Mg₆SSeTe₄ in P3m1
functional: DFT (PBEsol)
electron effective mass: 0.23 m_0

Pt₇Co in Fm-3m
functional: SevenNet-0 (machine-learned potential)
longitudinal wave speed c_L in a polycrystal: 3.945 km s⁻¹
v_t (polycrystal): 1.596 km s⁻¹
Debye temperature from elastic constants: 216.8 K